the aqueous cleavage of the Si-Ge bond of Si(GeH3)(OH)F-GeH3 (a cluster model of SiGe) by HF2⁻, 3 further explicit waters, etchant at 1 mol/L, associative path by ωB97M-V/C-PCM//B3LYP-D4 (remark: this method missed its lab check; the vibrations don't confirm a saddle) => Gibbs free energy of TS2 (Si–Ge bond cleavage) relative to the separated reactants at 25 °C 36.1 kJ/mol
GaH3···AlH2(C2H5) product complex formed by gas-phase ligand exchange between GaH2(C2H5) and AlH3, singlet by r2SCAN-D4//ωB97X-D3(BJ) (remark: not checked against measurements) => H_rel (298 K, separated reactants as zero) -151.3 kJ/mol
AlN(10-10) surface with each top-layer Al capped by one OH and each top-layer N by one H, band of the antisymmetric C-H stretch of CH3 bonded to N (the higher in wavenumber of 2 such; 5 modes per cell) at the reacting site after the step O-H* + Hf(NMe2)4 → O-Hf(NMe2)3* + HNMe2, 0.9 nm² cell by r2SCAN+rVV10 (remark: noisy force constants; the product may have lower forms) => intensity-weighted centroid of the harmonic frequencies 3052 cm⁻¹, anharmonic wavenumber estimated from a Morse potential 2919 cm⁻¹, vibrational wavenumber in the harmonic approximation with hydrogen exchanged for deuterium 2256 cm⁻¹
lithium- and tantalum-codoped wurtzite AlN, with 4.17% and 4.17% of cation sites occupied, respectively, stress-free, one quasi-random Al44Li2Ta2N48 cell, uniform polarization reversal through the layered hexagonal structure by DFT-LDA (remark: the same calculation in r2SCAN+rVV10 missed its lab check; real films switch at far lower fields) => ideal coercive field from the steepest point of the switching energy profile, forward 19.3 MV/cm, ideal coercive field from the steepest point of the switching energy profile, backward 18.0 MV/cm